Simulation summary

V_O defect in the interface region of GeO2 on Ge(001), 2.5 Å from interface 2 in a-GeO2, coordinated by 2 Ge / HSE06 (remark: one site in one model; one charge is only metastable; not converged with the cell's size; this method missed its lab check) / transition level above valence band of Ge (+2/+1): -0.86 eV / transition level below conduction band of Ge (+2/+1): 1.53 eV / transition level above valence band of amorphous GeO2 (+2/+1): 2.38 eV / transition level below conduction band of amorphous GeO2 (+2/+1): 2.81 eV / transition level above valence band of Ge (+1/0): -0.67 eV / transition level below conduction band of Ge (+1/0): 1.34 eV
TaCl5* + SiH3* → TaCl4* + SiH3Cl* step on the (10-12) surface of TaSi2 with Si termination / rev-vdW-DF2 (remark: this method puts whole depositions too far uphill) / reaction energy (each species adsorbed separately): 0.10 eV
gas-phase dissociative ionization e⁻ + Ga(OiPr)2 → Ga(OiPr)⁺ + OiPr + 2 e⁻ / r2SCAN-D4//ωB97X-D3(BJ) (remark: not checked against measurements) / thermochemical threshold energy at 0 K: 10.30 eV
amorphous gallium-zinc oxide (1:5 Ga:Zn), O atom (bonded to 1 Ga and 3 Zn; 3.18 Å from the defect) at an O vacancy (charge 0; the missing O was bonded to 4 Zn; nearest metals Zn at 1.4 Å, Zn at 1.9 Å, Zn at 1.9 Å, Ga at 3.3 Å and Zn at 3.5 Å) / LAK on r2SCAN geometries (remark: such values missed their lab check; a learned potential made the glass) / quadrupole coupling C_Q of ¹⁷O: -2.47 MHz
Rb–Rb pair (neutral atoms, isolated), putative electronic ground state / scalar-relativistic r2SCAN / highest occupied orbital energy (0.7 Å apart): -3.58 eV / highest occupied orbital energy (0.8 Å apart): -2.96 eV / highest occupied orbital energy (0.9 Å apart): -2.41 eV / highest occupied orbital energy (1 Å apart): -3.04 eV / highest occupied orbital energy (1.1 Å apart): -2.41 eV / highest occupied orbital energy (1.2 Å apart): -2.69 eV
a-HfO2 surface, OH coverage 6.7 nm⁻², etch step HF(g) → F (on 1 Hf) + H (on 1 O) (HF splitting its H-F bond, starting over Hf and O), 1.19 nm² supercell / transition-state theory on HSE06-D3(BJ)//r2SCAN+rVV10 (remark: not checked against measurements; one patch of a glass that a learned potential made) / log10 of the rate constant of crossing the barrier in s⁻¹ (from the adsorbed state, 25 °C): 8.4 / log10 of the rate constant of crossing the barrier in s⁻¹ (from the adsorbed state, 250 °C): 10.1 / log10 of the rate constant of crossing the barrier in s⁻¹ (from the adsorbed state, 600 °C): 10.9
oxygen vacancy defect in an amorphous HfO2 capacitor with top and bottom W(110) electrodes, in the a-HfO2 dielectric, 7.4 Å from the terminating plane of the electrode at interface 1, first shell of 3 Hf, density per area 8.8×10¹³ cm⁻² / r²SCAN (remark: one site in one model; only metastable here) / charge state at the electrode's Fermi level: 2 e / number of Bader electrons that the electrode gains from the defect: 0.70 / shortest distance across the vacancy, Hf-Hf: 3.38 Å
cubic MgO (Fm-3m), point defect P_Mg, defect charge +1, concentration 1e20 cm⁻³, carrier-phonon scattering not included / PBEsol (partly with r2SCAN force constants) + T-matrix and Boltzmann transport (remark: the same calculation in r2SCAN missed its lab check on dopants that give free carriers; the defect's scattering is probably a little low) / reduction of the lattice thermal conductivity at 300 K: 24 % / added thermal resistivity at 300 K: 5.9 m K/kW